HSE06 hybrid DFT predicts that a Hf_Zr^{0} center in HfZrAsP (space group P-6m2, #187) (relative to the pure elements, supercell of 32 atoms) (remark: doubtful: it includes the strain energy of another functional's geometry) has a formation energy E_f of 0.33 eV.

r2SCAN meta-GGA gives Ti3Fe5RuSi3 (space group Imm2) a calculated band gap E_g of 0.69 eV.